Simulation summary

LDA on r2SCAN+rVV10 geometries gives an unsupported (101) thin film of polar orthorhombic HfO2 (space group Pmn21) with a thickness of 2 metal-atom layers (Miller indices based on a 3.4 × 5.1 × 3.8 Å unit cell, unpassivated, surfaces named according to the polarization before relaxation) (remark: not checked against measurements; the film left that phase as it relaxed, and what it became depends on the search) a surface excess energy per unit area relative to the parent crystal, averaged over both sides of 1.588 J m⁻², an energy above the bulk monoclinic (P21/c) polymorph of 1396.0 meV per cation and a vacuum level difference between the polar faces (positive minus negative) of 0.00 eV.